First-principles data

At the DFT-PBEsol level, TaVC₂ (space group P3̄m1) (in the MoVC₂ lattice) shows an average DOS within approximately ±0.2 eV of the Fermi level of 0.657 states/eV per atom, an average Fermi velocity of 3.513 10⁵ m/s, an orientationally averaged unscreened plasma frequency of 5.201 eV, a basal-plane Drude plasma energy ħω_p of 5.415 eV, a c-axis unscreened plasma energy of 4.745 eV and a ⟨ρλ⟩ (orientational average) of 7.509 10⁻¹⁶ Ω m².

At the DFT-r2SCAN level, NaCl-type LaS (biaxial ε_∥ = +3%, (001) plane) shows an average DOS within approximately ±0.2 eV of the Fermi level of 0.603 states/eV per atom, an average Fermi velocity of 6.672 10⁵ m/s, an orientationally averaged unscreened plasma frequency of 5.540 eV, a basal-plane Drude plasma energy ħω_p of 5.411 eV, a c-axis unscreened plasma energy of 5.790 eV and a ⟨ρλ⟩ (orientational average) of 11.96 10⁻¹⁶ Ω m².

At the DFT-r2SCAN level, beta-tin Si (space group I41/amd) shows an average DOS within approximately ±0.2 eV of the Fermi level of 0.331 states/eV per atom, an average Fermi velocity of 13.09 10⁵ m/s and an energy relative to the diamond cubic phase of 433.6 meV/atom.

According to DFT-PBEsol, cubic ReO3 (space group Pm-3m) (-2.25% uniaxial strain along [110]) (remark: doubtful) has an average DOS within approximately ±0.2 eV of the Fermi level of 0.215 states/eV per atom.

According to DFT-PBEsol, CsCl-type MgSc has an average DOS within approximately ±0.2 eV of the Fermi level of 1.219 states/eV per atom, an orientationally averaged unscreened plasma frequency of 4.295 eV and a ⟨ρλ⟩ (orientational average) of 9.924 10⁻¹⁶ Ω m².

According to DFT-PBEsol, TaNb₂C₃ (space group P3̄m1) has an average DOS within approximately ±0.2 eV of the Fermi level of 0.318 states/eV per atom, a VRH shear modulus G of 218.2 GPa, an aggregate Young's modulus Y (VRH) of 535.8 GPa, a c11 of 604.7 GPa, a c12 of 169.4 GPa and a c13 of 210.9 GPa.

According to DFT-r2SCAN, AlB2-type ZrB₂ (biaxial ε_∥ = +1%, (101̄0) plane) has an average DOS within approximately ±0.2 eV of the Fermi level of 0.101 states/eV per atom, an E(ε) − E(0) of 3.779 meV/atom and a ⟨σ_∥⟩ (tension positive) of 5.789 GPa.

According to DFT (LDA), RbO2 (space group I4/mmm) (on the lattice of BaO2) has an average DOS within approximately ±0.2 eV of the Fermi level of 1.705 states/eV per atom, an average Fermi velocity of 1.268 10⁵ m/s, a c11 of 81.29 GPa, a c12 of 90.11 GPa, a c13 of 11.10 GPa and a c33 of 107.6 GPa.

According to PW91, Cu3Au-type PtCu₃ (under 12 GPa) (remark: doubtful) has an average DOS within approximately ±0.2 eV of the Fermi level of 0.431 states/eV per atom and an average Fermi velocity of 5.514 10⁵ m/s.

At the r2SCAN+rVV10 level, In (space group I4/mmm) (at 4 GPa) shows an average DOS within approximately ±0.2 eV of the Fermi level of 0.408 states/eV per atom and an average Fermi velocity of 17.01 10⁵ m/s.

When Na (Im-3m) is measured, the shear modulus is 2.53 GPa (bcc, 298 K), the Young's modulus is 6.8 GPa (bcc, 298 K), the C11 is 7.39 GPa (bcc, single crystal) and the C12 is 6.33 GPa (bcc). At the DFT-PBEsol level, bcc Na shows an average DOS within approximately ±0.2 eV of the Fermi level of 0.463 states/eV per atom, an average Fermi velocity of 10.54 10⁵ m/s, a VRH shear modulus G of 2.73 GPa, an aggregate Young's modulus Y (VRH) of 7.33 GPa, a c11 of 8.65 GPa and a c12 of 7.31 GPa.

According to DFT-r2SCAN, HfPd2Al (space group Fm-3m) (on the lattice of HfCu2Al) has an average DOS within approximately ±0.2 eV of the Fermi level of 0.520 states/eV per atom and an average Fermi velocity of 4.907 10⁵ m/s.